Simulation summary

InGa2SbAs2 in Cm by DFT-r2SCAN (remark: doubtful: the gap is so narrow that the bands may be inverted) → electron effective mass m* 0.02 m_e
GaIr7 in Fm-3m, #225 by DFT (LDA) (remark: doubtful: it includes the strain energy of another functional's geometry) → E_f -0.06 eV atom⁻¹
AuCuLu10 in I4/mmm, #139 by DFT-HSE06 → calculated band gap 0.00 eV
Ga2AlZn3Y6 in Immm, #71, +3.6% uniaxial strain along [001] by HISS → calculated band gap 0.00 eV
HgCd3STe3 in P3m1, #156, -1% uniaxial strain along [11-20] by Stillinger-Weber (force field) → energy difference ΔE with respect to the unstrained lattice 0.565 meV/atom, uniaxial tensile stress (negative in compression) -0.576 GPa
LiRh2Ti in P4/mmm, #123, on the lattice of TiRh2Zn by MS-PBEl → calculated band gap 0.00 eV
Sc3CuP2Te2 in P-4m2, #115 by MS2 → calculated direct band gap 0.931 eV
ZnCdS2 in P-4m2, #115 by DFT-r2SCAN → a-axis lattice constant 3.957 Å, c 5.710 Å, ρ 4.494 g/cm3, mean nearest-neighbour distance 2.398 Å, shortest Zn–X distance (X in the first shell) 2.354 Å, maximum first-shell bond length around zinc 2.354 Å
Rh5InAl4 in P4/mmm by DFT (LDA) → calculated band gap 0.00 eV
LuKTe2 in R-3m, #166 by r2SCAN-L → average volume per atom 34.2 Å³ per atom
LiSb3O4Cl2 in Amm2, #38, +3% biaxial strain in the (100) plane by r2SCAN+rVV10 → energy difference ΔE with respect to the unstrained lattice 12.86 meV/atom, mean in-plane normal stress in the tension-positive convention 3.928 GPa
CsCl-type RuSi, -1.2% uniaxial strain along [111] by DFT-HSE06 → mean density of states in a window of roughly ±0.2 eV centred on EF 0.126 states/eV per atom, energy difference ΔE with respect to the unstrained lattice 1.351 meV/atom, uniaxial tensile stress (negative in compression) -3.038 GPa
Al5PtCo4 in P4/mmm, #123 by r2SCAN-L → mean density of states in a window of roughly ±0.2 eV centred on EF 0.333 states/eV per atom
Zn5Hg2MgS8 in P3m1, #156 by DFT-r2SCAN → direction-averaged hole mass mh (harmonic mean) 0.542 m_e
tetrataenite (FeNi), -3% uniaxial strain along [100] by WC → calculated band gap 0.00 eV
LuNi4Al in F-43m by DFT-PBEsol → E_f -0.49 eV atom⁻¹
zinc-blende BeS in F-43m, +1% biaxial strain in the (110) plane by sX-LDA → calculated band gap 3.51 eV [experiment: unstrained BeS (F-43m): band gap 5.5 eV]
InTi2O in P63/mmc, #194 by optB86b-vdW → mean density of states in a window of roughly ±0.2 eV centred on EF 0.806 states/eV per atom
InKS2 in I-4m2, #119 by DFT-PBEsol → C13 17.91 GPa, C33 60.45 GPa, C44 12.91 GPa, Poisson's ratio (Voigt–Reuss–Hill average) 0.309, polycrystalline longitudinal sound velocity 3.922 km s⁻¹, speed of sound (shear waves, polycrystal) 2.063 km s⁻¹
Al2Ga3P2Sb3 in R3m, #160, +1% biaxial strain in the (0001) plane by DFT-HSE06 → calculated band gap 0.82 eV
PtPdLa2 in Amm2, #38 by PET-OMAD-S (machine-learned potential) (remark: doubtful: it relaxed to a cell whose proportions differ from the given one's by over 8%) → lowest zone-centre optic mode frequency (negative when imaginary) 48.70 cm-1
InAg2Hf in Fm-3m, #225 by DFT-PBEsol → calculated band gap 0.00 eV
BaAu3Ga2 in P6/mmm, on the lattice of BaPd3Ga2 by DFT (LDA) → mean density of states in a window of roughly ±0.2 eV centred on EF 0.464 states/eV per atom
MoNbS2Se2 in Amm2 by r2SCAN+D3(BJ) → average volume per atom 19.9 Å³ per atom